Calculated properties

Compound  Symmetry  System  Method  Remark  Result
Pb2O(OH)I  C2/m  electrons  HSE06 + spin-orbit coupling  -  Seebeck coefficient (1e+18 cm⁻³ doping, 900 K) -646 μV K⁻¹; Seebeck coefficient (1e+19 cm⁻³ doping, 900 K) -448 μV K⁻¹; Seebeck coefficient (1e+20 cm⁻³ doping, 900 K) -259 μV K⁻¹; Seebeck coefficient (1e+21 cm⁻³ doping, 900 K) -104 μV K⁻¹
La3Ga5TaO14 (lanthanum gallium tantalum oxide)  P321, No. 150  -  r2SCAN  has imaginary modes  lowest phonon frequency ω_min (imaginary shown as negative) -27 cm⁻¹
Nb3Sb2Te5  I-43m, No. 217  -  r2SCAN  without LO-TO splitting  highest phonon wavenumber at q = 0 (without LO–TO splitting) 246 cm⁻¹
LaTaO4 (lanthanum tantalum oxide)  I41/a, No. 88  p-type carriers  r2SCAN + spin-orbit coupling  -  peak thermoelectric power factor per relaxation time at 300 K 25 ×10¹⁰ W/(m K² s); peak thermoelectric power factor per relaxation time at 600 K 29 ×10¹⁰ W/(m K² s); peak thermoelectric power factor per relaxation time at 900 K 29 ×10¹⁰ W/(m K² s)